{"compound": "Sn₁₄GeC", "space_group": "F4̄3m", "method": "DFT (PBE)", "mass density [g/cm3]": 5.515, "mean nearest-neighbor separation [Å]": 2.644, "lattice constant a [Å]": 12.81, "Ge–neighbour distance averaged over the 4 closest atoms [Å]": 2.699, "C–neighbour distance averaged over the 4 closest atoms [Å]": 2.371}
{"compound": "HfZrO4", "space_group": "Cmmm", "system": "(010) surface, 3.5 Å film", "method": "DFT (PBE)", "mean nearest-neighbor separation [Å]": 2.060, "film thickness t from the outermost nuclear positions [Å]": 2.576, "minimum distance between any two atoms [Å]": 2.048}
{"compound": "RuIrGaAl", "space_group": "P4mm", "method": "PET-OMat-S (machine-learned potential)", "bulk modulus B0 [GPa]": 211}
{"compound": "ZnCd3Te4", "space_group": "P-43m", "method": "DFT-LDA", "double refraction (ne − no)": 0.000}
{"compound": "zinc-blende TaC (110)", "system": "6.8 Å slab", "measured": "TaC (phase not stated): mean surface energy 1.29 J/m² (1373 K)", "method": "SevenNet-l3i5 (machine-learned potential)", "surface energy γ [J m⁻²]": 1.82}
{"compound": "Al5GaAs6", "space_group": "P31m", "method": "DFT (PBE)", "mass density [g/cm3]": 3.848, "mean nearest-neighbor separation [Å]": 2.478, "lattice constant a [Å]": 7.003, "unit-cell parameter c [Å]": 6.648, "Ga–neighbour distance averaged over the 4 closest atoms [Å]": 2.489, "Al–neighbour distance averaged over the 4 closest atoms [Å]": 2.480}
{"compound": "BaZnAsF", "space_group": "P4/nmm", "method": "DFT-LDA", "average volume per atom [Å³/atom]": 20.0}
{"compound": "ScCd₃", "space_group": "P6₃/mmc", "system": "point defect Ta_Sc, sublattice concentration 1/6", "method": "PW91", "density of electronic states g(E) within roughly 0.4 eV on either side of the Fermi level [states/eV per atom]": 0.586}
{"compound": "NbMoAl₁₀", "space_group": "R3̄", "system": "point defect Sn_Al (next to 9 Al and 3 Mo), sublattice concentration 1/40", "method": "PET-OMat-S (machine-learned potential)", "substitution energy E_sub [eV]": 1.02}
{"compound": "AlBN₂", "space_group": "Pmc2₁", "method": "HSE06 hybrid DFT", "calculated E_gap [eV]": 5.51}
{"compound": "Sc₃InN₄ (100)", "space_group": "I4/mmm", "system": "11.3 Å slab", "method": "DFT-LDA", "electron affinity (EA) [eV]": 3.17}
{"compound": "Ta2WNb3C3N3", "space_group": "P31m", "method": "rev-vdW-DF2", "calculated E_gap [eV]": 0.00}
{"compound": "SnSSe", "space_group": "P2/m", "system": "two-dimensional (2D) nanosheet, 1-layer-thick film", "method": "PET-OMAD-S+D3(BJ) (machine-learned potential)", "energy of cleavage [J m⁻²]": 0.54}
{"compound": "HfZr₂Ti₃N₆ (100)", "space_group": "C2/m", "system": "9.3 Å slab", "method": "DFT (PBEsol)", "density of electronic states g(E) within roughly 0.2 eV on either side of the Fermi level [states/eV per atom]": 0.384}
{"compound": "Mn₄Co₃IrSi₄", "space_group": "Pm", "method": "DFT-LDA", "density of electronic states g(E) within roughly 0.4 eV on either side of the Fermi level [states/eV per atom]": 0.926, "spin polarization near the Fermi level [%]": -5.36, "maximum local spin moment [Bohr magnetons]": 2.410, "excess enthalpy over a mechanical mixture of Pnma MnCoSi and Pnma MnIrSi [meV per atom]": 14.34}
{"compound": "low cristobalite (SiO₂)", "system": "point defect V_Si⁰, supercell size: 24 atoms", "method": "SCAN", "net magnetic moment of the simulation cell (spin only) [Bohr magnetons]": 4, "maximum local spin moment [Bohr magnetons]": 0.817}